Li3MnNi2O6 (space group C2/m)
functional: PBE+U
largest single-site spin moment (m_max): 3.150 Bohr magnetons